DFT results

| formula | functional | remark | thermochemical threshold E_th(0 K) [eV] |
|---|---|---|---|
| gas-phase dissociative electron attachment e⁻ + ZnH(tBu) → ZnH⁻ + tBu | PBE0-D3(BJ)//ωB97X-D3(BJ) | not checked against measurements | 1.57 |